Computed values

According to HSE06 hybrid DFT, an N vacancy in the interfacial region of pseudomorphic Al₀.₂₅Ga₀.₇₅N on GaN(0001) (in Al₀.₂₅Ga₀.₇₅N, 1.0 Å from interface 1 (GaN (0001), Ga face, against Al₀.₂₅Ga₀.₇₅N), 4 Ga neighbours) (remark: one site in one model; this method missed its lab check) has a Fermi contact coupling of 69Ga at the atom carrying the most spin, charge state 0 of 772.6 MHz.